Calculated properties

r2SCAN gives CdS [P3m1] an E<sub>form</sub> of -0.83 eV atom⁻¹. In experiments on CdS (greenockite, P63mc), the formation enthalpy is -161.9 kJ/mol (298.15 K).
TPSS predicts that Pb<sub>2</sub>SnCd<sub>2</sub>Se<sub>5</sub> [#107] (remark: doubtful: it includes the strain energy of another functional's geometry) has an E<sub>form</sub> of -0.52 eV atom⁻¹.
MACE-MPA-0 (machine-learned potential) predicts that ZnLa<sub>2</sub>C<sub>2</sub> [#139] has an E<sub>form</sub> of -0.04 eV atom⁻¹.
MS1 gives HfFeIr<sub>6</sub> [#225] (remark: not the ground state; doubtful: it includes the strain energy of another functional's geometry) an E<sub>form</sub> of -0.35 eV atom⁻¹.